DFT results

Formula, Symmetry, System, Theory, Remark, Result
tetragonal SiS2, -, P = 6 GPa, HSE06, -, mean electron mass 0.39 electron masses
Y4AlS3, "I4/mmm, #139", lattice parameters set to Y4InS3 values, r2SCAN, -, density of states within about 0.2 eV of the Fermi level 0.254 states/eV per atom; shear modulus (Hill average) 47.95 GPa; Young's modulus (Hill average) 116.9 GPa; elastic constant C11 162.6 GPa; elastic constant C12 21.63 GPa; elastic constant C13 20.79 GPa
Co2NiPt3, "P3m1, #156", -, PBEsol, -, density of states within about 0.2 eV of the Fermi level 1.145 states/eV per atom; spin polarisation near the Fermi level -64.29 %; largest spin moment on one atom 1.949 μB; orbital moment of the most magnetic element 0.086 μB
Hf3NiCo2, "P-3m1, #164", -, PBEsol, -, density 12.91 g/cm³; mean distance to the nearest neighbour 2.689 Å; lattice constant a 4.419 Å; lattice constant c 10.83 Å; mean distance from the Ni site to its 8 nearest neighbours 2.709 Å
Zr2Nb2FeCo, "P4212, #90", -, PBEsol, -, energy of formation -0.15 eV per atom
Mo2RhPt, "Cmmm, #65", sheared by +6.75% between the [100] and [010] axes, LDA, -, density of states within about 0.2 eV of the Fermi level 0.744 states/eV per atom; mean Fermi velocity 4.618 10⁵ m/s; energy relative to the unstrained cell 43.69 meV/atom; shear stress 14.38 GPa
Sc3GaAl4N8, "Cm, #8", -, MACE-MPA-0+D3(BJ) (machine-learned potential), without LO-TO splitting, top optical phonon 746 cm⁻¹
C12H8AuN5O3, "C2, #5", -, rVV10, -, lattice constant a 26.26 Å; lattice constant b 6.992 Å; lattice constant c 3.590 Å; density 2.361 g/cm³; mean distance to the nearest neighbour 1.198 Å; β of the conventional cell 94.40 °
KAg2PCl6, "R3, #146", -, TASK, -, computed smallest direct gap 3.543 eV
Co2TaN3, "C2/m, #12", -, PBEsol, -, elastic Debye temperature 488.7 K
Sr3NiNb2O9, "P-3m1, #164", -, MACE-MPA-0 (machine-learned potential), -, bulk modulus 140 GPa
Ta2VSnSe8, P3m1, "-3% uniaxial strain along [11-20], other dimensions held", BEEF-vdW, -, density of states within about 0.4 eV of the Fermi level 0.475 states/eV per atom; spin polarisation near the Fermi level 29.88 %; largest spin moment on one atom 1.278 μB
Zn9Te2SeC9, "P-62m, #189", -, r2SCAN, -, energy of formation 0.72 eV per atom
WCo4Ti5, "P4/mmm, #123", -, r2SCAN, "doubtful: the cells may be in different spin or electronic states, so their differences needn't come from the stated change", energy of formation -0.22 eV per atom
RbTlRuF6, "F-43m, #216", -, r2SCAN, "doubtful: the average over energy may be far from the value at the Fermi level itself, and can even change the other way", density of states within about 0.2 eV of the Fermi level 0.893 states/eV per atom
Ba3In2O5Se, "P4/mmm, #123", -, PBEsol, -, energy of formation -2.16 eV per atom
Sr2La2NiW2O12, "R-3m, #166", P = 20 GPa, r2SCAN, -, lattice constant a 5.384 Å; lattice constant c 25.57 Å; density 8.316 g/cm³; mean distance to the nearest neighbour 2.013 Å; shortest distance from O to its first shell of neighbours 1.825 Å; longest distance from O to its first shell of neighbours 1.965 Å
YHfPt2, "P4/mmm, #123", -, PET-OMAD-S (machine-learned potential), -, shear modulus (Hill average) 40.27 GPa; Young's modulus (Hill average) 109.8 GPa; elastic constant C11 188.0 GPa; elastic constant C12 109.5 GPa; elastic constant C13 104.4 GPa; elastic constant C33 192.4 GPa
AgAuCaO2, C2/c, -, mBJ, doubtful, hole mass (harmonic mean over directions) 1.056 m_e
SnZn4Se5, I4/mmm, at 15 GPa, r2SCAN, -, lattice constant a 3.698 Å; lattice constant c 25.80 Å; density 7.298 g/cm³; mean distance to the nearest neighbour 2.522 Å; shortest distance from Sn to its first shell of neighbours 2.615 Å; longest distance from Sn to its first shell of neighbours 2.696 Å
HfTiVTe6, "P3m1, #156", -, r2SCAN+rVV10, -, volume 28.0 Å³ per atom
MgSnSe2, "P4/mmm, #123", -, PBEsol, -, volume 23.7 Å³ per atom
PoBiBr, "P3m1, #156", +2% uniaxial deformation along [11-20], PBE0, -, computed smallest direct gap 1.661 eV; median energy of the optical transitions 4.138 eV
HfZrTi2V2Ru2, "P-4m2, #115", -, r2SCAN, not the ground state; doubtful, volume 16.5 Å³ per atom